DFT results

[scalar-relativistic ωB97M-V] isolated neutral Be–Ru atom pair, energies in the center-of-mass system, classical scattering by the repulsive branch of the lowest state identified (remark: not checked against measurements): momentum-transfer cross section at 100 eV = 2.13 Å², momentum-transfer cross section at 300 eV = 1.19 Å², momentum-transfer cross section at 1000 eV = 0.534 Å², momentum-transfer cross section at 3000 eV = 0.223 Å²
[scalar-relativistic r2SCAN] isolated neutral He–Kr atom pair, energies in the center-of-mass system, classical scattering by the repulsive branch of the lowest state identified (remark: this method missed its lab check on noble gases' repulsion below 80 eV): momentum-transfer cross section at 100 eV = 1.64 Å², momentum-transfer cross section at 300 eV = 0.764 Å², momentum-transfer cross section at 1000 eV = 0.277 Å², momentum-transfer cross section at 3000 eV = 0.0969 Å²
[scalar-relativistic LDA] isolated neutral N–Ag atom pair, energies in the center-of-mass system, classical scattering by the repulsive branch of the lowest state identified (remark: not checked against measurements): momentum-transfer cross section at 100 eV = 2.56 Å², momentum-transfer cross section at 300 eV = 1.54 Å², momentum-transfer cross section at 1000 eV = 0.782 Å², momentum-transfer cross section at 3000 eV = 0.350 Å²
[scalar-relativistic r2SCAN] isolated neutral Be–Tl atom pair, energies in the center-of-mass system, classical scattering by the repulsive branch of the lowest state identified (remark: not checked against measurements): momentum-transfer cross section at 100 eV = 2.68 Å², momentum-transfer cross section at 300 eV = 1.50 Å², momentum-transfer cross section at 1000 eV = 0.685 Å², momentum-transfer cross section at 3000 eV = 0.299 Å²
[scalar-relativistic LDA] isolated neutral Ge–Ag atom pair, energies in the center-of-mass system, classical scattering by the repulsive branch of the lowest state identified (remark: not checked against measurements): momentum-transfer cross section at 100 eV = 4.38 Å², momentum-transfer cross section at 300 eV = 2.85 Å², momentum-transfer cross section at 1000 eV = 1.55 Å², momentum-transfer cross section at 3000 eV = 0.825 Å²
[scalar-relativistic PBE0] isolated neutral P–Pb atom pair, energies in the center-of-mass system, classical scattering by the repulsive branch of the lowest state identified (remark: not checked against measurements): momentum-transfer cross section at 100 eV = 4.35 Å², momentum-transfer cross section at 300 eV = 2.68 Å², momentum-transfer cross section at 1000 eV = 1.44 Å², momentum-transfer cross section at 3000 eV = 0.726 Å²
[scalar-relativistic ωB97M-V] isolated neutral K–Pd atom pair, energies in the center-of-mass system, classical scattering by the repulsive branch of the lowest state identified (remark: not checked against measurements): momentum-transfer cross section at 100 eV = 3.91 Å², momentum-transfer cross section at 300 eV = 2.43 Å², momentum-transfer cross section at 1000 eV = 1.33 Å², momentum-transfer cross section at 3000 eV = 0.657 Å²
[scalar-relativistic MP2] isolated neutral Zn–Br atom pair, energies in the center-of-mass system, classical scattering by the repulsive branch of the lowest state identified (remark: not checked against measurements): momentum-transfer cross section at 100 eV = 3.79 Å², momentum-transfer cross section at 300 eV = 2.38 Å², momentum-transfer cross section at 1000 eV = 1.35 Å², momentum-transfer cross section at 3000 eV = 0.695 Å²
[scalar-relativistic PBE0] isolated neutral H–Si atom pair, energies in the center-of-mass system, classical scattering by the repulsive branch of the lowest state identified (remark: not checked against measurements): momentum-transfer cross section at 100 eV = 0.697 Å², momentum-transfer cross section at 300 eV = 0.246 Å², momentum-transfer cross section at 1000 eV = 0.0682 Å²
[scalar-relativistic Hartree-Fock] isolated neutral O–Ti atom pair, energies in the center-of-mass system, classical scattering by the repulsive branch of the lowest state identified (remark: not checked against measurements): momentum-transfer cross section at 100 eV = 2.02 Å², momentum-transfer cross section at 300 eV = 1.20 Å², momentum-transfer cross section at 1000 eV = 0.575 Å², momentum-transfer cross section at 3000 eV = 0.234 Å²
[scalar-relativistic PBE0] isolated neutral Be–Ga atom pair, energies in the center-of-mass system, classical scattering by the repulsive branch of the lowest state identified (remark: not checked against measurements): momentum-transfer cross section at 100 eV = 1.87 Å², momentum-transfer cross section at 300 eV = 0.981 Å², momentum-transfer cross section at 1000 eV = 0.410 Å², momentum-transfer cross section at 3000 eV = 0.160 Å²
[scalar-relativistic LDA] an isolated pair of neutral Na and Rb atoms, lowest electronic state found, classical scattering by the repulsive part of the potential, by centre-of-mass energy (remark: not checked against measurements): momentum-transfer cross section at 100 eV = 3.38 Å², momentum-transfer cross section at 300 eV = 1.87 Å², momentum-transfer cross section at 1000 eV = 0.919 Å², momentum-transfer cross section at 3000 eV = 0.414 Å²
[scalar-relativistic r2SCAN] isolated neutral K–Kr atom pair, energies in the center-of-mass system, classical scattering by the repulsive branch of the lowest state identified (remark: not checked against measurements): momentum-transfer cross section at 100 eV = 4.53 Å², momentum-transfer cross section at 300 eV = 2.53 Å², momentum-transfer cross section at 1000 eV = 1.20 Å², momentum-transfer cross section at 3000 eV = 0.576 Å²
[scalar-relativistic CCSD(T)] isolated neutral H–Se atom pair, energies in the center-of-mass system, classical scattering by the repulsive branch of the lowest state identified (remark: not checked against measurements): momentum-transfer cross section at 100 eV = 0.908 Å², momentum-transfer cross section at 300 eV = 0.393 Å², momentum-transfer cross section at 1000 eV = 0.138 Å², momentum-transfer cross section at 3000 eV = 0.0438 Å²
[scalar-relativistic MP2] isolated neutral O–Pb atom pair, energies in the center-of-mass system, classical scattering by the repulsive branch of the lowest state identified (remark: not checked against measurements): momentum-transfer cross section at 100 eV = 3.34 Å², momentum-transfer cross section at 300 eV = 2.02 Å², momentum-transfer cross section at 1000 eV = 1.03 Å²
[scalar-relativistic LDA] isolated neutral He–Sb atom pair, energies in the center-of-mass system, classical scattering by the repulsive branch of the lowest state identified (remark: not checked against measurements): momentum-transfer cross section at 100 eV = 1.80 Å², momentum-transfer cross section at 300 eV = 0.894 Å², momentum-transfer cross section at 1000 eV = 0.362 Å², momentum-transfer cross section at 3000 eV = 0.135 Å²
[scalar-relativistic CCSD(T)] isolated neutral V–Cu atom pair, energies in the center-of-mass system, classical scattering by the repulsive branch of the lowest state identified (remark: not checked against measurements; less sure, as one determinant describes the pair poorly): momentum-transfer cross section at 100 eV = 3.20 Å², momentum-transfer cross section at 300 eV = 1.95 Å², momentum-transfer cross section at 1000 eV = 1.04 Å², momentum-transfer cross section at 3000 eV = 0.542 Å²
[scalar-relativistic ωB97M-V] isolated neutral Zr–Sb atom pair, energies in the center-of-mass system, classical scattering by the repulsive branch of the lowest state identified (remark: not checked against measurements): momentum-transfer cross section at 100 eV = 5.51 Å², momentum-transfer cross section at 300 eV = 3.41 Å², momentum-transfer cross section at 1000 eV = 1.87 Å², momentum-transfer cross section at 3000 eV = 1.01 Å²
[scalar-relativistic r2SCAN] isolated neutral Kr–Pd atom pair, energies in the center-of-mass system, classical scattering by the repulsive branch of the lowest state identified (remark: not checked against measurements): momentum-transfer cross section at 100 eV = 4.62 Å², momentum-transfer cross section at 300 eV = 3.00 Å², momentum-transfer cross section at 1000 eV = 1.69 Å², momentum-transfer cross section at 3000 eV = 0.881 Å²
[scalar-relativistic LDA] an isolated pair of neutral N and Ca atoms, lowest electronic state found, classical scattering by the repulsive part of the potential, by centre-of-mass energy (remark: not checked against measurements; the basis may hold a barely bound electron too tightly): momentum-transfer cross section at 300 eV = 1.16 Å², momentum-transfer cross section at 1000 eV = 0.508 Å², momentum-transfer cross section at 3000 eV = 0.201 Å²
[scalar-relativistic PBE0] isolated neutral Mg–Y atom pair, energies in the center-of-mass system, classical scattering by the repulsive branch of the lowest state identified (remark: not checked against measurements): momentum-transfer cross section at 100 eV = 3.77 Å², momentum-transfer cross section at 300 eV = 2.04 Å², momentum-transfer cross section at 1000 eV = 0.988 Å², momentum-transfer cross section at 3000 eV = 0.455 Å²
[scalar-relativistic CCSD(T)] isolated neutral Ar–Bi atom pair, energies in the center-of-mass system, classical scattering by the repulsive branch of the lowest state identified (remark: not checked against measurements): momentum-transfer cross section at 100 eV = 5.09 Å², momentum-transfer cross section at 300 eV = 3.04 Å², momentum-transfer cross section at 1000 eV = 1.59 Å², momentum-transfer cross section at 3000 eV = 0.811 Å²
[scalar-relativistic ωB97M-V] isolated neutral Cl–Kr atom pair, energies in the center-of-mass system, classical scattering by the repulsive branch of the lowest state identified (remark: not checked against measurements): momentum-transfer cross section at 100 eV = 4.11 Å², momentum-transfer cross section at 300 eV = 2.40 Å², momentum-transfer cross section at 1000 eV = 1.14 Å², momentum-transfer cross section at 3000 eV = 0.544 Å²
[scalar-relativistic LDA] isolated neutral F–Lu atom pair, energies in the center-of-mass system, classical scattering by the repulsive branch of the lowest state identified (remark: not checked against measurements): momentum-transfer cross section at 100 eV = 2.84 Å², momentum-transfer cross section at 300 eV = 1.77 Å², momentum-transfer cross section at 1000 eV = 0.945 Å², momentum-transfer cross section at 3000 eV = 0.467 Å²